First-principles data

gray arsenic (uniaxial strain ∥ [1-100]: -1%) was studied in LDA, where its elastic strain energy equals 0.586 meV/atom and its σ (uniaxial, tension positive) equals -1.035 GPa.
Nb₃AlN₂ (P6₃/mmc) (-3% biaxial strain parallel to (0001)) was studied in r2SCAN, where its mean atomic volume equals 12.9 Å³/atom.